First-principles data

Q: What does DFT (r2SCAN) give for the Liᵢ–C_O complex in low quartz (SiO₂) (total spin moment of 2 μB in the +1 charge state and 1 μB in the 0 charge state, with a metastable structure in the +1 charge state) (remark: the pair isn't bound at some charges; such values missed their lab check)?
A: The effective phonon energy ħΩ in charge state +1, along the +1/0 configuration coordinate is 42 meV, the relaxation energy in charge state 0, from the equilibrium geometry of charge state +1 is 1.35 eV, the Huang–Rhys S of the final charge state 0 after a vertical transition at the geometry of charge state +1 is 23, the effective phonon energy ħΩ in charge state 0, along the +1/0 configuration coordinate is 51 meV and the PL FWHM (0 K, electron capture, initial charge +1) is 0.70 eV.

Task: estimate the DD-r2SCAN result for Se_O in B4 ZnO (M_tot = 0 μ_B at q = +2, M_tot = 1 μ_B at q = +1) (remark: one vibration describes it poorly; such values missed their lab check).
Answer: effective phonon energy ħΩ in charge state +2, along the +2/+1 configuration coordinate 42 meV and effective phonon energy ħΩ in charge state +1, along the +2/+1 configuration coordinate 30 meV

Task: estimate the HISS result for the Zr_Hf–La_Hf complex in monoclinic HfO₂ (P2₁/c) (M_tot = 2 μ_B at q = +1, M_tot = 1 μ_B at q = 0) (remark: such values missed their lab check).
Answer: effective phonon energy ħΩ in charge state +1, along the +1/0 configuration coordinate 36 meV, relaxation energy in charge state 0, from the equilibrium geometry of charge state +1 1.47 eV, Huang–Rhys S of the final charge state 0 after a vertical transition at the geometry of charge state +1 35, effective phonon energy ħΩ in charge state 0, along the +1/0 configuration coordinate 37 meV and PL FWHM (0 K, electron capture, initial charge +1) 0.63 eV

Task: estimate the DD-r2SCAN result for Al_Zr in hafnium zirconium oxide HfZrO₄ (Pc) (M_tot = 2 μ_B at q = +1, M_tot = 1 μ_B at q = 0) (remark: the same atoms are lower as another defect; such values missed their lab check).
Answer: effective phonon energy ħΩ in charge state +1, along the +1/0 configuration coordinate 28 meV, relaxation energy in charge state 0, from the equilibrium geometry of charge state +1 1.38 eV, Huang–Rhys S of the final charge state 0 after a vertical transition at the geometry of charge state +1 39, effective phonon energy ħΩ in charge state 0, along the +1/0 configuration coordinate 31 meV and PL FWHM (0 K, electron capture, initial charge +1) 0.55 eV

Task: estimate the DFT (r2SCAN) result for the Ca_Ga–B_Ga complex in wurtzite GaN (P6₃mc) (M_tot = 1 μ_B at q = 0, M_tot = 0 μ_B at q = -1) (remark: such values missed their lab check).
Answer: effective phonon energy ħΩ in charge state 0, along the 0/-1 configuration coordinate 31 meV, relaxation energy in charge state -1, from the equilibrium geometry of charge state 0 0.66 eV, Huang–Rhys S of the final charge state -1 after a vertical transition at the geometry of charge state 0 18, effective phonon energy ħΩ in charge state -1, along the 0/-1 configuration coordinate 32 meV and PL FWHM (0 K, electron capture, initial charge 0) 0.41 eV

Task: estimate the DFT (r2SCAN) result for C_O in magnesium oxide MgO (Fm3̄m) (M_tot = 2 μ_B at q = +2, M_tot = 3 μ_B at q = +1) (remark: one charge is never the lowest (negative U); one vibration describes it poorly; such values missed their lab check).
Answer: effective phonon energy ħΩ in charge state +2, along the +2/+1 configuration coordinate 112 meV and effective phonon energy ħΩ in charge state +1, along the +2/+1 configuration coordinate 48 meV

Task: estimate the hybrid DFT (HSE06) result for Fᵢ in bixbyite In₂O₃ (Ia3̄) (M_tot = 2 μ_B at q = +1, M_tot = 1 μ_B at q = 0) (remark: the same atoms are lower as another defect; such values missed their lab check).
Answer: effective phonon energy ħΩ in charge state +1, along the +1/0 configuration coordinate 22 meV, relaxation energy in charge state 0, from the equilibrium geometry of charge state +1 0.99 eV, Huang–Rhys S of the final charge state 0 after a vertical transition at the geometry of charge state +1 31, effective phonon energy ħΩ in charge state 0, along the +1/0 configuration coordinate 27 meV and PL FWHM (0 K, electron capture, initial charge +1) 0.47 eV

Task: estimate the DFT (r2SCAN) result for Sr_Zr in monoclinic ZrO₂ (P2₁/c) (total spin moment of 0 μB in the 0 charge state and 1 μB in the -1 charge state, with a metastable structure in the -1 charge state) (remark: one charge is never the lowest (negative U); one vibration describes it poorly; such values missed their lab check).
Answer: effective phonon energy ħΩ in charge state 0, along the 0/-1 configuration coordinate 69 meV and effective phonon energy ħΩ in charge state -1, along the 0/-1 configuration coordinate 38 meV

Q: What does hybrid DFT (HSE06) give for Ca_Ga in beta-Ga₂O₃ (C2/m) (6-coordinate Ga site, mean Ga–O bond length 2.00 Å, spin-only moments 1 μB (charge 0) and 0 μB (charge -1)) (remark: such values missed their lab check)?
A: The effective phonon energy ħΩ in charge state 0, along the 0/-1 configuration coordinate is 28 meV, the relaxation energy in charge state -1, from the equilibrium geometry of charge state 0 is 1.31 eV, the Huang–Rhys S of the final charge state -1 after a vertical transition at the geometry of charge state 0 is 33, the effective phonon energy ħΩ in charge state -1, along the 0/-1 configuration coordinate is 35 meV and the PL FWHM (0 K, electron capture, initial charge 0) is 0.57 eV.

Q: What does hybrid DFT (HSE06) give for the v_In–Ga_Zn complex in indium gallium zinc oxide InGaZnO₄ (P2/m) (cation-ordered structure, In site coordinated by 6 O, average distance 2.19 Å, total magnetic moment 2 μB for q = 0 and 1 μB for q = -1) (remark: one charge is never the lowest (negative U); the same atoms are lower as another defect; such values missed their lab check)?
A: The effective phonon energy ħΩ in charge state 0, along the 0/-1 configuration coordinate is 26 meV, the relaxation energy in charge state -1, from the equilibrium geometry of charge state 0 is 1.33 eV, the Huang–Rhys S of the final charge state -1 after a vertical transition at the geometry of charge state 0 is 39 and the effective phonon energy ħΩ in charge state -1, along the 0/-1 configuration coordinate is 31 meV.

Task: estimate the hybrid DFT (HSE06) result for N_O in O4 Si1 Zr1 (I4₁/amd) (M_tot = 1 μ_B at q = +4, M_tot = 2 μ_B at q = +3) (remark: it has rearranged away from the named sites; the same atoms are lower as another defect; one charge is never the lowest (negative U); one vibration describes it poorly; such values missed their lab check).
Answer: effective phonon energy ħΩ in charge state +4, along the +4/+3 configuration coordinate 65 meV, Huang–Rhys S of the final charge state +3 after a vertical transition at the geometry of charge state +4 5.4, effective phonon energy ħΩ in charge state +3, along the +4/+3 configuration coordinate 57 meV and PL FWHM (0 K, electron capture, initial charge +4) 0.41 eV

Task: estimate the HISS result for Cd_Ti in tetragonal SrTiO₃ (I4/mcm) (M_tot = 0 μ_B at q = 0, M_tot = 1 μ_B at q = -1) (remark: one charge is never the lowest (negative U); one vibration describes it poorly; depends on the cell's size; may include a distortion of the host itself; such values missed their lab check).
Answer: effective phonon energy ħΩ in charge state 0, along the 0/-1 configuration coordinate 56 meV and effective phonon energy ħΩ in charge state -1, along the 0/-1 configuration coordinate 26 meV

Task: estimate the DFT (r2SCAN) result for Hf on Si's site next to Mg on Si's site in β-Si3N4 (P63/m) (net spin 1 μB at charge -1 and 0 μB at charge -2) (remark: such values missed their lab check).
Answer: effective phonon energy ħΩ in charge state -1, along the -1/-2 configuration coordinate 43 meV, relaxation energy in charge state -2, from the equilibrium geometry of charge state -1 0.75 eV, Huang–Rhys S of the final charge state -2 after a vertical transition at the geometry of charge state -1 13, effective phonon energy ħΩ in charge state -2, along the -1/-2 configuration coordinate 50 meV and PL FWHM (0 K, electron capture, initial charge -1) 0.55 eV

Q: What does HISS give for Mg on Al's site in rhombohedral LaAlO3 (R-3c) (net spin 2 μB at charge +1 and 1 μB at charge 0) (remark: such values missed their lab check)?
A: The effective phonon energy ħΩ in charge state +1, along the +1/0 configuration coordinate is 29 meV, the relaxation energy in charge state 0, from the equilibrium geometry of charge state +1 is 1.59 eV, the Huang–Rhys S of the final charge state 0 after a vertical transition at the geometry of charge state +1 is 41, the effective phonon energy ħΩ in charge state 0, along the +1/0 configuration coordinate is 35 meV and the PL FWHM (0 K, electron capture, initial charge +1) is 0.66 eV.

Q: What does DFT (r2SCAN) give for Be_Si in zinc-blende SiC (M_tot = 1 μ_B at q = -1, M_tot = 0 μ_B at q = -2) (remark: such values missed their lab check)?
A: The effective phonon energy ħΩ in charge state -1, along the -1/-2 configuration coordinate is 52 meV, the relaxation energy in charge state -2, from the equilibrium geometry of charge state -1 is 0.64 eV, the Huang–Rhys S of the final charge state -2 after a vertical transition at the geometry of charge state -1 is 8.3 and the effective phonon energy ħΩ in charge state -2, along the -1/-2 configuration coordinate is 74 meV.

Q: What does DD-r2SCAN give for v_Cu in cuprite Cu₂O (total spin moment of 1 μB in the 0 charge state and 0 μB in the -1 charge state, with a metastable structure in the 0 charge state) (remark: such values missed their lab check)?
A: The effective phonon energy ħΩ in charge state 0, along the 0/-1 configuration coordinate is 10 meV, the relaxation energy in charge state -1, from the equilibrium geometry of charge state 0 is 0.07 eV, the Huang–Rhys S of the final charge state -1 after a vertical transition at the geometry of charge state 0 is 3.4, the effective phonon energy ħΩ in charge state -1, along the 0/-1 configuration coordinate is 11 meV and the PL FWHM (0 K, electron capture, initial charge 0) is 0.13 eV.